First-principles data

H-passivated Si(001)-(2×1) with one Ge atom immediately below the reaction site, reaction H* + H* → H2(g) (recombinative desorption) at the two atoms of one dimer (Si-H and Si-H), 2.36 nm² cell by transition-state theory on ωB97M-V//r2SCAN+rVV10 with a CCSD(T) cluster correction (remark: r2SCAN+rVV10 missed its lab check on barriers) => base-10 logarithm of the barrier-crossing rate constant in s⁻¹ at 400 °C -8.0, base-10 logarithm of the barrier-crossing rate constant in s⁻¹ at 600 °C -3.1, base-10 logarithm of the barrier-crossing rate constant in s⁻¹ at 800 °C 0.0, base-10 logarithm of the barrier-crossing rate constant in s⁻¹ at 1000 °C 2.1
Si(100)-(2×1):Cl with one Cl on each dimer atom, etch step (*Ge)2SiCl2 → the surface without it + SiCl2(g) (SiCl2 leaving; once the site has reacted with 1 Cl2; Ge in place of two of the site's Si neighbours), 1.18 nm² cell by transition-state theory on rev-vdW-DF2//r2SCAN+rVV10 (remark: r2SCAN+rVV10 missed its lab check on barriers; a lower path may exist; includes the strain of a crowded layer) => log10 of the first-order rate constant k (s⁻¹) for crossing the barrier at 25 °C 2.4, log10 of the first-order rate constant k (s⁻¹) for crossing the barrier at 250 °C 7.5, log10 of the first-order rate constant k (s⁻¹) for crossing the barrier at 600 °C 10.2